Calculated properties

When TiRuP (space group #189) ((11-20) top surface, current in that plane and perpendicular to [0001], single crystal with fully diffuse surfaces) is calculated with RPBE + a Boltzmann size-effect model (remark: not checked against measurements; its bulk resistivity comes from a calculation that missed its lab check; the phonons aren't converged; the lattice has imaginary phonons at 295 K in one or more functionals; the mean free path is too short for Boltzmann transport to be reliable), the electrical resistivity at T = 295 K for a square cross-section interconnect line with 5 nm width is 863 uOhm cm, the electrical resistivity at T = 295 K for a square cross-section interconnect line with 10 nm width is 831 uOhm cm and the electrical resistivity at T = 295 K for a square cross-section interconnect line with 20 nm width is 815 uOhm cm.